First-principles data

| Compound | Space group | Theory | Net moment [μB/atom] |
|---|---|---|---|
| tetragonal sodium thiophosphate | P-421c, no. 114 | r²SCAN | 0.0 |
| NiSn2 | I4/mcm, no. 140 | r²SCAN | 0.0 |
| BaIrIn2Pb2 | Pmma, no. 51 | r²SCAN | 0.0 |
| Li3CoO4 | P-1, no. 2 | r²SCAN+U | 0.0 |
| La6RuPt | P21/m, no. 11 | r²SCAN | 0.1 |
| HfNi2Si2 | I4/mmm, no. 139 | r²SCAN | 0.0 |
| La3Th | I4/mmm, no. 139 | PBEsol | 0.0 |
| Au2Sb4Te3 | P-3m1, no. 164 | PBEsol | 0.0 |
| MgAlSbTe | Pmn21 | r²SCAN+rVV10 | 0.0 |
| CsI4 | P21/c, no. 14 | r²SCAN+rVV10 | 0.0 |
| CsSb(BO3)2 | R-3 | HSE06 | 0.0 |
| LiTaMoO6 | P21/c, no. 14 | LDA | 0.0 |
| NaInCl2 | R-3m, no. 166 | r²SCAN+rVV10 | 0.0 |
| Li2Cd2Al | R-3m, no. 166 | r²SCAN | 0.0 |
| La2LuTl | P4/mmm | r²SCAN | 0.0 |
| Nb6SnBi | Pm-3 | PBEsol | 0.0 |